Computed values

| Compound | Space group | Method | Result |
|---|---|---|---|
| As2 Co1 Ti3 Zr3 | P-62m | r2SCAN meta-GGA | shear modulus 76.6 GPa; Young's modulus 195 GPa; Poisson ratio 0.27; density 6.64 g/cm³; hydrostatic bulk modulus 143 GPa; universal anisotropy index 0.52 |
| Ba3 O9 Sc2 Zr1 | P-3m1 | r2SCAN meta-GGA | resistivity times mean free path along worst axis 48.7 ×10⁻¹⁶ Ω m²; spin polarisation of current -100 % |
| Al2 Cu1 Ga1 Ir2 Ti3 | Amm2 | r2SCAN meta-GGA | field gradient Vzz (Cu) 2.17 ×10²¹ V/m²; field gradient's asymmetry (Cu) 0.35; quadrupole coupling size (Cu) 11.6 MHz; highest NQR line (Cu) 5.90 MHz; field gradient Vzz (Ga) 5.99 ×10²¹ V/m²; field gradient's asymmetry (Ga) 0.59 |
| Ca1 F12 K4 Mn3 | Im-3m | r2SCAN+U | electrons per atom (filled shells, K 3p) 6.0; band centre from the valence band top (filled shells, K 3p) -13.01 eV; electrons per atom (filled shells, Mn 3d) 5.1; band centre from the valence band top (filled shells, Mn 3d) -1.75 eV; electrons per atom (filled shells, F 2p) 5.8; band centre from the valence band top (filled shells, F 2p) -4.31 eV |